DFT results

α-bismuth tetratitanate was studied in r2SCAN meta-GGA, where its gravimetric heat capacity at constant volume (298 K) equals 0.417 J/g·K. delafossite copper indium oxide (R-3m) (at 300 K) was studied in r2SCAN meta-GGA, where its 50% quantile of the κL-weighted phonon frequency distribution equals 61 cm-1 and its 90% quantile of the κL-weighted phonon frequency distribution equals 150 cm-1. Within r²SCAN+U and HSE06, Co2O14P4Si (C2/c) is found to have a wavenumber ν̃ of the most intense IR line of 969 cm-1, an integrated molar absorption coefficient of the strongest IR band of 3000 km/mol, a total IR intensity of 16669 km/mol and a highest infrared-active longitudinal optical mode frequency of 1314 cm-1. B2O9S2 (C2) (at 600 K) was studied in r²SCAN+rVV10, where its lattice contribution to the thermal conductivity parallel to a equals 7.9 W/(m K). CuLa3Se7Sn (P63) was studied in r²SCAN+rVV10 and r²SCAN (remark: signs depend on the cell's orientation), where its e14 coefficient equals -0.02 C/m², its e15 coefficient equals -0.16 C/m², its e31 coefficient equals -0.46 C/m² and its e33 coefficient equals 1.02 C/m². When AgSbS2 (C2/c) is measured, the size of the birefringence is 0.45 (miargyrite, at 589 nm). Within HSE06 hybrid DFT, alpha-silver antimony disulfide (C2/c) is found to have an optical dielectric constant of 7.54, a refractive index n of 2.75, a n_max − n_min of 0.282, an optical reflectivity at photon energies below Eg of 0.217 and an electronic polarizability of 15.9 Å³ per formula unit. FFeO4Se (C2/c) was studied in r²SCAN+U and HSE06, where its highest infrared-active longitudinal optical mode frequency equals 975 cm-1. Within r2SCAN meta-GGA, CuLaO2 (P63/mmc) (at 300 K) is found to have a 50% quantile of the κL-weighted phonon frequency distribution of 42 cm-1 and a 90% quantile of the κL-weighted phonon frequency distribution of 101 cm-1. 2H-gallium monoarsenide (at 600 K) was studied in r2SCAN meta-GGA, where its 50% quantile of the κL-weighted phonon frequency distribution equals 63 cm-1 and its 90% quantile of the κL-weighted phonon frequency distribution equals 130 cm-1. Within HSE06 hybrid DFT, F4InLi (Pbcn) is found to have an optical dielectric constant of 2.21, a refractive index n of 1.49, a n_max − n_min of 0.006, an optical reflectivity at photon energies below Eg of 0.038 and an electronic polarizability of 4.75 Å³ per formula unit. Within HSE06 + SOC, electrons in Ca3Ga3TaSi2O14 (P321) is found to have a Seebeck coefficient α for a doping density of 1e+18/cm³ at 300 K of -471 μV/K, a Seebeck coefficient α for a doping density of 1e+19/cm³ at 300 K of -278 μV/K, a Seebeck coefficient α for a doping density of 1e+20/cm³ at 300 K of -117 μV/K and a Seebeck coefficient α for a doping density of 1e+21/cm³ at 300 K of -44 μV/K. Cs3Bi (Fm-3m) was studied in r²SCAN + SOC (remark: The undoped crystal's own electrons and holes change the coefficient by 10 μV/K or more up to 10¹⁸ per cm³ at 600 K and up to 10¹⁹ at 900 K, and the second set's often at heavier doping and lower temperature too. Those values, of which some even have their sign reversed, hang on the gap, and on giving electrons and holes the same relaxation time. r2SCAN usually makes a gap too narrow. HSE06 gives these bands a gap of 0.54 eV), where its intrinsic Seebeck coefficient at 600 K with DOS scattering equals -489 μV/K and its intrinsic Seebeck coefficient at 900 K with DOS scattering equals -317 μV/K.